polar o-phase (Pca21) HfO₂ (001) film with 6 layers of metal ions and vacuum on both sides, spontaneous polarization along c, positive termination takes up 1 OH⁻ and negative termination 1 H⁺, both per 26 Å² by HSE06 on r2SCAN+rVV10 geometries (remark: not checked against measurements; sensitive to the arrangement of H) -> vacuum-level shift on going from the negatively to the positively polarised face 0.17 eV
polar o-phase (Pca21) ZrO₂ (101) film with 8 layers of metal ions and vacuum on both sides, polar axis [001], adsorbates: F⁻ (positive face) and H⁺ (negative face), 1 each per 37 Å² by PBEsol on r2SCAN+rVV10 geometries (remark: not checked against measurements; sensitive to the arrangement of H) -> vacuum-level shift on going from the negatively to the positively polarised face 0.63 eV
polar o-phase (Pca21) Hf₀.₅Zr₀.₅O₂ (100) film with 4 layers of metal ions and vacuum on both sides, P ∥ c, alternating Hf/Zr planes, 2 H₂O(ads)/26 Å² on each face by r2SCAN on r2SCAN+rVV10 geometries (remark: not checked against measurements; sensitive to the arrangement of H) -> vacuum-level shift on going from the negatively to the positively polarised face -0.31 eV